First-principles data

compound & symmetry & case & method & theoretical band gap [eV] \\
\hline
HfAuZn2 & No. 225 & - & WC & 0.00 \\
Mg2CdHgS2Se2 & Pmm2 & - & HSE06 & 2.03 \\
Sn3ZnO4 & Amm2 & - & HSE06 & 1.33 \\
Ta2Ru3Al & No. 123 & - & WC & 0.00 \\
Ca2NiPtGa & No. 8 & - & PBEsol & 0.00 \\
AuTlBr4 & No. 12 & - & SCAN & 1.11 \\
BaPtAlSn2 & No. 44 & keeping the BaPtInSn2 lattice & HSE06 & 0.00 \\
TaZrCrMo3 & R3m & on the lattice of HfZrCrMo3 & HSE06 & 0.00 \\